Calculated properties

a-SiO2 with an OH site density of 4.1 sites/nm², MoCl5 adsorbed on a full inhibitor layer of 1,3-diisopropylimidazol-2-ylidene (bound by IiPr + H* → C9H17N2*; 0.7 per nm²), surface cell area 1.45 nm²
functional: optB88-vdW//r2SCAN+rVV10
remark: not checked against measurements; includes a rearrangement of the surface; one patch of a glass that a learned potential made; the slab has a lower form
molecular adsorption energy (negative if bound): -2.21 eV

amorphous Si3N4 with 4.3 NH2 and 4.3 NH per nm², Mo(CO)6 adsorbed on a full inhibitor layer of 1,2,4-triazole (bound by triazole + NH2* → C2H2N3* + NH3; 3.4 per nm²), 1.16 nm² cell
functional: optB88-vdW//r2SCAN+rVV10
remark: not checked against measurements; one patch of a glass that a learned potential made; the slab has a lower form
molecular adsorption energy (negative if bound): -0.80 eV